elementary step PF2O* + * → PFO* + F* on Rh(211)
functional: harmonic transition-state theory on rev-vdW-DF2
remark: this method missed its lab check on barriers
log10 of the forward rate coefficient in s⁻¹ at 200 °C: 4.2
log10 of the forward rate coefficient in s⁻¹ at 300 °C: 5.7
log10 of the forward rate coefficient in s⁻¹ at 400 °C: 6.8
log10(k_rev/s⁻¹) at 300 °C, per site at unit coverages: 4.7